Computed values

ZrO2 (100) surface (space group No. 137), 9.0 Å film by PBE => CBM depth below vacuum 2.0 eV; vs measured: ZrO2 (phase not stated): electron affinity = 2.4 eV
marcasite FeS2 (001) surface (space group No. 58), 5.1 Å film by HSE06 (remark: doubtful: the k-mesh, or the interpolation on it, may be too coarse) => CBM depth below vacuum 5.0 eV
ordered InSe0.5S0.5 (space group No. 160), freestanding sheet, 3 layers by LDA (remark: doubtful) => CBM depth below vacuum 5.0 eV
GaSb (110) surface, 8.8 Å film by r2SCAN => CBM depth below vacuum 4.0 eV; vs measured: electron affinity = 4.06 eV (single crystal, (110) face, photoelectric threshold minus gap)
ordered ScTa0.5Nb0.5O4 (001) surface (space group No. 71), 3.4 Å film by r2SCAN => CBM depth below vacuum 4.1 eV
MgSiO3 (001) surface (space group No. 12), 11.0 Å film by revPBE => CBM depth below vacuum 3.0 eV
RbSbF6 (11-20) surface (space group No. 148), 7.7 Å film by r2SCAN => CBM depth below vacuum 3.8 eV
rhombohedral WS2, freestanding sheet, 1 layer by PBE+D3(BJ) => CBM depth below vacuum 3.7 eV
ordered Sc0.75Al0.25N (010) surface (space group No. 12), 7.7 Å film by r2SCAN => CBM depth below vacuum 2.6 eV
SnSSe, neutral selenium antisite on the sulfur site (site 2 of 3) in a sheet, 27-atom cell by PBEsol (remark: doubtful) => CBM depth below vacuum 5.2 eV
TlI, (110)-oriented film, about 15 Å thick, with Rb for the outermost Tl by HSE06@PBE => CBM depth below vacuum 2.7 eV
rocksalt BaO (001) surface (space group No. 225), 8.4 Å film by PBE => CBM depth below vacuum 1.1 eV; vs measured: BaO (Fm-3m): electron affinity = 1 eV (single crystal, approximate value, optical)
cristobalite-type GeO2 (001) surface (space group No. 92), 7.2 Å film by PBEsol => CBM depth below vacuum 6.0 eV
AlLiPI (11-20) surface (space group No. 160), 4.2 Å film by LDA (remark: doubtful: the cells may differ in a second way, such as a distortion that only some of them made, so their differences needn't come from the stated change) => CBM depth below vacuum 3.1 eV
AlSe (space group No. 12), freestanding sheet, 2 layers by optB88-vdW => CBM depth below vacuum 3.5 eV
HfSiC2 (11-20) surface (space group No. 186), 6.7 Å film by HSE06@PBE => CBM depth below vacuum 2.4 eV
3R-MoSe2 (space group No. 160), freestanding sheet, 3 layers by PW91 (remark: doubtful) => CBM depth below vacuum 4.0 eV
AlLiF4 (110) surface (space group No. 215), 11.7 Å film by vdW-DF-cx => CBM depth below vacuum 3.0 eV
InGaSe2 (space group R3m), sheet, 1 layer by PBE0@PBE (remark: doubtful) => CBM depth below vacuum 3.7 eV
PtSnSe4 (space group No. 12), freestanding sheet, 2 layers by PBE => CBM depth below vacuum 4.7 eV
9R-ZnS (11-20) surface, 7.7 Å film by r2SCAN => CBM depth below vacuum 3.4 eV; vs measured: ZnS (phase not stated): electron affinity = 3.9 eV (300 K)
antifluorite Na2S (111) surface, 11.3 Å film by PBE+D3 => CBM depth below vacuum 1.1 eV
InOBr (space group Pmmn), sheet, 1 layer by HSE06@PBE => CBM depth below vacuum 4.5 eV
HfS2 (space group No. 186), freestanding sheet, 2 layers by HSE06 => CBM depth below vacuum 4.9 eV
SbBr3 (space group No. 148), freestanding sheet, 4 layers by LDA => CBM depth below vacuum 4.4 eV
LiF (001) surface, 5.9 Å film by PBE+D3(BJ) => CBM depth below vacuum 0.7 eV; vs measured: LiF (Fm-3m): electron affinity = 1 eV (nanostructure, 15 nm nanocrystalline film on Si(001), not epitaxial, (e)
MoHfN2O2 (110) surface (space group No. 12), 3.7 Å film by PBEsol => CBM depth below vacuum 4.3 eV
ordered Mg0.25Zn0.75O (010) surface (space group No. 8), 6.6 Å film by HSE06@PBE => CBM depth below vacuum 3.9 eV
Ge2ScSbTe5 (010) surface (space group No. 8), 8.9 Å film by PBEsol => CBM depth below vacuum 4.4 eV
SnGeTe2 (space group Cm), (010) surface, 4.3 Å film by PBEsol => CBM depth below vacuum 4.0 eV
BiSbTe3 (space group C2/m), sheet, 2 layers by r2SCAN+rVV10 => CBM depth below vacuum 4.3 eV
AlGaBAs3 (11-20) surface (space group No. 156), 3.8 Å film by revPBE => CBM depth below vacuum 3.7 eV